formula  system  theory  remark  result
bare Mo(110) surface  ordered monolayer of the thiol C7H8S (R-SH → RS* + ½ H2, R = benzyl), 4.77 × 10¹⁴ molecules/cm², 2 per cell  rev-vdW-DF2  this kind of calculation missed its lab check; such changes were mostly too negative  Φ_coated − Φ_uncoated -1.65 eV
bare Pt(111) surface  ordered monolayer of the alkyne C12H5F17 (R-C≡CH → RCC* + ½ H2, R = 1H,1H,2H,2H-perfluorodecyl), 3 × 10¹⁴ molecules/cm², 1 per cell  r2SCAN+rVV10 on rev-vdW-DF2 geometries  this kind of calculation missed its lab check; such changes were mostly too negative  Φ_coated − Φ_uncoated -0.52 eV
surface-hydroxylated alpha-Al2O3(0001) with bridged OH groups at an areal density of 15.3 nm⁻²  ordered monolayer of the silanetriol C6H3F5O3Si (O-H* + R-Si(OH)3 → O-Si(OH)2R* + H2O, R = pentafluorophenyl), 3.41 × 10¹⁴ molecules/cm², 2 per cell  rev-vdW-DF2  this kind of calculation missed its lab check; such changes were mostly too negative; the silanes aren't cross-linked  work function shift ΔΦ on coating (vacuum-level step, excluding band bending) 1.84 eV
pristine (110) face of RuAl  ordered monolayer of the carboxylic acid C12H24O3 (R-COOH → RCOO* + ½ H2, R = 11-hydroxyundecyl), 5.32 × 10¹⁴ molecules/cm², 2 per cell  BEEF-vdW on rev-vdW-DF2 geometries  this kind of calculation missed its lab check; r2SCAN+rVV10's magnetism here may be an artefact; such changes were mostly too negative  Φ_coated − Φ_uncoated -0.66 eV